When an O atom (bonded to 2 Ga and 1 Zn; 2.88 Å from the defect) at an O vacancy holding one H (charge +1; as H on metal; the missing O was bonded to 1 In, 1 Ga and 1 Zn; nearest metals Ga at 1.7 Å, Zn at 2.0 Å, In at 2.3 Å, Ga at 2.8 Å and Ga at 3.3 Å) in InGaZnO4 (amorphous, low density, 5.53 g/cm³) is calculated with LAK on r2SCAN geometries (remark: such values missed their lab check; a learned potential made the glass; includes a lasting rearrangement of the glass), the quadrupole coupling C_Q of ¹⁷O is 5.59 MHz.